Computed values

crystal; space group; system; functional; remark; calculated band gap [eV]; expt.
Bi8Se9; R-3m, No. 166; at the lattice parameters of Bi8Te9; HSE06+D3(BJ); -; 0.00; -
rhombohedral tungsten disulphide; -; ε_biax = -2.25% in the (0001) plane; GW (G₀W₀@PBE); -; 1.37; unstrained WS2 (3R, R3m): optical gap = 2.07 eV
WO3; P4/nmm; -; MS2; -; 0.69; WO3 (P21/c): band gap = 2.76 eV
SrScGeH; P3m1, No. 156; at the lattice parameters of SrAlGeH; hybrid DFT (HSE06); -; 1.51; -
hafnium zirconate; Pmmn, No. 59; -; DFT (r2SCAN); -; 4.69; -
WSnS4; P-6m2, No. 187; pressurized to 1.5 GPa; DFT (LDA); -; 0.00; -
HfTaN2; Amm2; +3% uniaxial strain along [001], other dimensions held; DFT (r2SCAN); -; 0.00; -
CuCd2GaSe4; Cm; -; WC; -; 0.00; -
Hf2Ti2VN5; I4/mmm; -; LAK; -; 0.00; -
rock-salt NaF; Fm-3m; +2% biaxial strain in the (001) plane; GLLB-SC; -; 12.34; unstrained NaF (Fm-3m): band gap = 11.5 eV (approximate)
SnGe4Si; Imm2, No. 44; ε_biax = +1% in the (001) plane; hybrid DFT (HSE06); -; 0.39; -
titanium mononitride; -; uniaxially strained by +0.8% along [111]; DFT (PBEsol); -; 0.00; unstrained TiN (rock-salt (B1), Fm-3m): band gap = 0 eV (a metal, no gap)
Ge4SSe2Te; Pm, No. 6; Pm-ordered, unlike-pair fraction 44%; DFT (PBE); -; 0.59; -
NbTa2C3; P-3m1, No. 164; -; WC+SOC; -; 0.00; -
Cd3HgTe4; Cm, No. 8; ε_biax = -1.5% in the (010) plane; DFT (PBEsol); -; 0.23; Cd0.75Hg0.25Te (alloy, F-43m): optical gap = 1.15 eV (film, electrodeposited as x = 0.72, annealed at 300 C with Hg loss, optical absorption)
Mg3CdZn4O8; Pm, No. 6; uniaxial [001] strain of +2%, laterally clamped; r²SCANh; -; 2.17; -
ZnCr2O2Se2; Cm, No. 8; ↑↓↑↓ spin stacking of (010) planes; PBE0; doubtful: the step to a band edge, which was taken from another method's bands, may not hold here; 2.11; -
Mg3Zn2Cd3Se8; Pm, No. 6; -; DFT (r2SCAN); -; 1.79; -
W2CoB2; Immm, No. 71; uniaxially strained by +0.5% along [100]; DFT (PBEsol); -; 0.00; -
MgCd2ZnO4; Cm; -; HSE06@PBE; -; 1.85; -
Li2N2S3O3; C2, No. 5; uniaxially strained by -1% along [100]; DFT (LDA); -; 0.21; -
Mo3ReS8; Pmm2; +1% uniaxial strain along [001], other dimensions held; PBE+D3(BJ); -; 0.00; -
Al2PSb; P3m1, No. 156; -; GW (G₀W₀@PBE); -; 1.03; -
Li2BiAsF12; P-1; -1% uniaxial strain along [001]; HSE06@PBE; -; 4.93; -